Calculated properties

Formula  Symmetry  Case  Method  Remark  RMS atomic displacement from lattice sites [Å]  Maximum principal strain of any cell against the equal-volume ideal crystal, uncertainty up to 2 percentage points [%]
Rh  Fm-3m  Ti randomly substituted for Rh, 2.9 defects per 100 lattice sites  PBEsol  -  0.02  0.1
CoAl  Pm-3m  antisite disorder, long-range order parameter 0.00, where 1 is ordered and 0 random, begun with parallel moments  PBEsol  the lattice partly rebuilt itself on relaxing; a cell changed shape, which a film might not allow  0.46  10.9
Ir  Fm-3m  Ag randomly substituted for Ir, 2.9 defects per 100 lattice sites  PBEsol  -  0.02  0.1
N1 Ta2  P-3m1  Ru randomly substituted for Ta, concentration 5% on the tantalum sublattice, 3.0 per 100 sites overall  PBEsol  -  0.09  1.1